r2SCAN molecular dynamics predicts that the recoil ejection of N from the surface of NH2- and NH-containing a-Si3N4 in a rearranged atomic configuration (kick along the outward normal to the N atom, which has 3 N-Si bonds to the surface and lies 2.80 Å below the highest atom, 1.16 nm² cell at 0 K, one trajectory after a recoil of 11.79 eV) (remark: a learned potential made the glass) has a peak pull-back force F_max(N) of 8.88 eV/Å, an outward z-displacement of N at max. force of 0.98 Å, an emission angle with respect to the normal at the moment the nitrogen escapes the surface of 16 °, a kinetic energy of N parallel to the surface at the moment of escape of 0.05 eV, a slab kinetic energy as the N atom clears the surface of 1.32 eV and a greatest atomic displacement in the substrate at the instant the recoiling N escapes of 1.57 Å.